{"formula": "ordered Mg0.875Zn0.125", "sg": "P3m1, #156", "case": "neutral vacancy on the magnesium sublattice (site 3 of 3), 72-atom simulation cell", "xc": "HSE06", "electronic DOS in a window of about ±0.4 eV centered on the Fermi energy [states/eV per atom]": 0.311}
{"formula": "Ir2SrAs2", "sg": "I4/mmm, #139", "case": "substitutional aluminum on the arsenic site, 1 in every 10 substituted", "xc": "BEEF-vdW", "electronic DOS in a window of about ±0.4 eV centered on the Fermi energy [states/eV per atom]": 0.458}